Calculated properties

| formula | system | functional | remark | quadrupole coupling C_Q of ¹¹⁵In [MHz] |
|---|---|---|---|---|
| amorphous InGaZnO4 with a low mass density of 5.24 g cm⁻³ | In atom (bonded to 5 O; 3.73 Å from the defect) at an O vacancy holding one H (charge +1; as H on metal; the missing O was bonded to 2 Ga and 1 Zn; nearest metals Ga at 1.7 Å, Ga at 1.8 Å, Zn at 3.4 Å, Ga at 3.9 Å and In at 3.9 Å) | HSE06 on r2SCAN geometries | such values missed their lab check, which had only other elements; a learned potential made the glass | 132 |